Computed values

HSE06 hybrid DFT predicts that a Zr atom (bonded to 7 O at 1.95 to 2.68 Å; 0.6 Å into the monoclinic ZrO2 from the interface) in a stack of monoclinic ZrO2(001) film on an amorphous SiO2 substrate (remark: one small model of the interface) has a q_IAO(Zr) in the ground state of 1.69 e.
HSE06 hybrid DFT predicts that a Zr atom (bonded to 6 O at 2.02 to 2.53 Å; 6.0 Å into the amorphous Hf0.5Zr0.5O2 from the interface) in a stack of amorphous SiO2 capped with amorphous Hf0.5Zr0.5O2 (remark: one small model of the interface) has a q_IAO(Zr) in the ground state of 1.63 e.